Relaxed structures from a DFT study of W on Ge's site in GeSi3 (P-4m2)

They can include metastable forms and reference structures, such as a clean host or a free molecule. Learned potentials proposed many of the starting structures, and made any amorphous part.

A periodic cell (Ge11Si36W, charge +2), relaxed in r2SCAN with forces of up to 0.16 eV/Å left:
48
Lattice="-3.8855 -7.7711 -5.4926 3.8855 -7.7711 5.4926 -7.7711 3.8855 5.4926" pbc="T T T"
Si -5.838 -5.833 -2.744
Si -1.946 -11.656 -1.404
Si -5.812 -7.775 -1.407
Si -1.934 -7.772 -1.383
Si -5.856 -3.887 -1.416
Si -1.967 -3.875 -1.383
Ge -3.875 -11.651 -0.011
Ge -3.887 -7.762 -0.004
Ge -7.79 -3.895 0.028
Ge -3.911 -3.888 0.008
W -0.088 0.038 0.057
Si -3.883 -9.721 1.398
Si -0.007 -9.705 1.402
Si -7.763 -5.852 1.402
Si -3.883 -5.83 1.408
Si -0.004 -5.82 1.405
Si -3.888 -1.955 1.414
Si 0.018 -1.984 1.432
Si -7.761 -1.937 1.398
Si 0.034 -13.489 1.452
Si -5.829 -9.699 2.72
Si -1.946 -9.721 2.734
Si -5.822 -5.835 2.734
Si -1.941 -5.822 2.742
Si -5.829 -1.959 2.739
Si -9.677 -5.823 2.763
Si -1.967 -1.958 2.766
Si -9.671 -1.942 2.77
Si 1.897 -7.773 4.011
Si -5.9 -11.676 4.106
Si -5.789 -7.779 4.069
Si -1.924 -7.777 4.057
Si -5.822 -3.898 4.095
Si -1.943 -3.897 4.099
Si -5.812 -0.013 4.077
Ge -7.747 -7.741 5.433
Ge -7.762 -0.004 5.445
Ge -3.857 -7.78 5.475
Ge -0.018 -7.776 5.525
Ge -7.756 -3.873 5.488
Ge -3.888 -3.896 5.49
Ge -3.873 -0.004 5.469
Si -3.88 -5.844 6.875
Si 0.002 -5.807 6.894
Si -3.876 -1.946 6.869
Si -5.821 -5.874 8.199
Si -1.946 -5.862 8.214
Si -5.815 -1.896 8.202
